Relaxed structures from a DFT study of the aqueous cleavage of the Sn-O bond of Sn(OH)F2-OSn(OH)3 (a cluster model of SnO2) by OH⁻; 3 further explicit waters, hydrolysis

They can include metastable forms and fragments. Learned potentials proposed many of the starting structures.

The reactants' complex (2 F, 11 H, 9 O and 2 Sn atoms, charge -1, singlet), relaxed in B3LYP-D4 in a continuum of water:
24
pbc="F F F"
O 0.721 4.108 0.482
Sn 0.381 2.123 0.792
O 2.277 1.646 1.178
O -0.211 1.667 -1.094
O -0.173 0.077 1.237
Sn 0.461 -1.754 0.393
O -1.49 -2.351 0.37
F 0.779 -2.553 2.212
F 1.054 -3.432 -0.557
O 2.331 -0.972 0.371
O 0.114 -0.863 -1.585
O -1.04 2.526 2.146
O -2.224 -2.028 -2.197
H 1.522 4.243 -0.049
H 2.4 0.691 0.942
H 0.019 2.366 -1.727
H -1.582 -3.238 0.75
H 2.731 -1.041 -0.51
H -0.001 0.14 -1.501
H -0.734 -1.212 -1.981
H -1.144 3.486 2.244
H -2.963 -1.405 -2.269
H -2.149 -2.236 -1.227
H -1.078 0.013 1.582

The products' complex (2 F, 11 H, 9 O and 2 Sn atoms, charge -1, singlet), relaxed in B3LYP-D4 in a continuum of water:
24
pbc="F F F"
O -0.173 -1.577 1.422
Sn -1.663 -0.252 1.775
O -1.239 1.653 1.42
O -1.515 -0.274 3.8
O -1.99 -0.47 -0.424
Sn 1.643 0.828 -1.537
O 1.548 -1.121 -0.457
F 3.607 0.842 -1.021
F 1.876 2.602 -2.485
O 1.166 1.708 0.231
O 2.04 -0.272 -3.195
O -3.543 -0.894 1.949
O -0.375 0.757 -1.932
H 0.276 -1.821 2.248
H -0.355 1.698 0.96
H -0.703 0.172 4.087
H 0.86 -1.266 0.277
H 1.911 1.696 0.85
H -2.025 -1.393 -0.726
H 2.994 -0.28 -3.37
H -3.964 -0.98 1.078
H 1.48 -1.88 -1.06
H -0.548 0.506 -2.852
H -1.309 0.017 -1.039

The reactants' complex (2 F, 11 H, 9 O and 2 Sn atoms, charge -1, singlet), relaxed in B3LYP-D4 in a continuum of water:
24
pbc="F F F"
O 1.674 -0.221 3.236
Sn 0.997 0.48 1.444
O 1.424 -1.583 0.719
O -0.923 -0.253 1.739
O 0.336 0.825 -0.598
Sn -0.852 -0.194 -2.009
O -1.89 1.516 -2.297
F 0.468 0.19 -3.48
F -2.049 -1.26 -3.235
O -2.209 -0.692 -0.364
O 0.175 -1.879 -1.482
O 2.872 1.005 0.843
O 0.491 2.385 1.965
H 1.692 0.499 3.886
H 2.372 -1.72 0.557
H -1.723 -0.534 0.555
H -2.25 1.547 -3.197
H -3.012 -0.145 -0.359
H -0.924 -0.991 2.368
H -0.393 -2.666 -1.508
H 2.864 1.271 -0.089
H -0.432 2.417 2.262
H 0.945 -1.775 -0.168
H 0.347 1.778 -0.786
